First-principles data

* Hg4In5Te [R-3m]: r2SCAN+rVV10, for the best-conducting or the mean polarisation lowest plasmon energy (best-conducting or mean polarization) 10.98 eV